DFT results

clean Si(001)-2×1, reaction SiH3CH3(g) → SiH2CH3* + H* (dissociative adsorption) at the two atoms of one dimer (bare Si and bare Si), 2.36 nm² cell by r2SCAN+rVV10 → Si-Si distance at the transition state (a bond that the reaction forms) 2.81 Å, H-Si distance at the transition state (a bond that the reaction forms) 1.58 Å, Si-H distance at the transition state (a bond that the reaction breaks) 1.76 Å, lower bound on the transition state's imaginary frequency 169 cm-1